Task: estimate the scalar-relativistic LDA result for the Y + Cs system (two neutral atoms in free space) (zero of energy at infinitely separated atoms, lowest electronic state obtained) (remark: not checked against measurements).
Answer: interaction energy (2.4 Å apart) 1.217 eV, interaction energy (2.6 Å apart) 0.231 eV, interaction energy (2.8 Å apart) -0.251 eV, interaction energy (3 Å apart) -0.497 eV and interaction energy (3.25 Å apart) -0.627 eV

Task: estimate the r²SCAN+rVV10//rev-vdW-DF2 result for scission of surface-bound Rh(CH₂CHCH)(CO)₂ into surface-bound Rh(CO)₂ and CH₂CHCH on Rh(211) (remark: this method puts whole depositions too far uphill; the slab's lower magnetic state isn't used).
Answer: reaction energy (each species adsorbed separately) -0.12 eV

Q: What does r²SCAN+rVV10//rev-vdW-DF2 give for an acac overlayer on the (111) face of molybdenum (1.55 nm² cell, acac: acetylacetonate) (remark: not checked against measurements)?
A: The mean formation energy per adsorbate (0.6 per nm², against CH4(g), H2O(g) and H2(g)) is 2.64 eV, the mean formation energy per adsorbate (1.9 per nm², against CH4(g), H2O(g) and H2(g)) is 2.50 eV, the mean formation energy per adsorbate (2.6 per nm², against CH4(g), H2O(g) and H2(g)) is 2.79 eV, the mean formation energy per adsorbate (3.2 per nm², against CH4(g), H2O(g) and H2(g)) is 3.09 eV and the mean formation energy per adsorbate (3.9 per nm², against CH4(g), H2O(g) and H2(g)) is 3.51 eV.

Task: estimate the PBEsol result for boron-doped wurtzite Al₀.₆₇Sc₀.₃₃N (8.33% of cation sites) ((0001) film, -2% biaxial strain, one Al₂₈Sc₁₆B₄N₄₈ SQS, single-domain) (remark: the same calculation in r2SCAN+rVV10 missed its lab check).
Answer: piezoelectric constant d33,f of a clamped film (along its normal) 8.17 pm/V